According to SevenNet-l3i5 (machine-learned potential), Ag₆GeSO₈ [I4₁/amd] (ε_biax = +1% in the (001) plane, all other strains zero) has an elastic strain energy of 1.129 meV per atom and a mean in-plane stress σ∥ (positive = tensile) of 1.200 GPa.
According to DFT (PBEsol), Fe₃PtO [Pm-3m] (magnetic moments in a 120° arrangement) has an average DOS within approximately ±0.2 eV of the Fermi level of 1.448 states/eV per atom, a maximum local spin moment of 2.304 μB and an energy relative to the FM-initialized state of 227.3 meV per Fe atom.
At the DFT (PBEsol) level, LuAsO₄ [P4/nbm] shows a computed Eg of 2.96 eV.
At the SevenNet-l3i5 (machine-learned potential) level, HfRu₃C [Pm-3m] (ε_biax = -0.8% in the (110) plane) shows a volume per atom of 13.5 A^3/atom.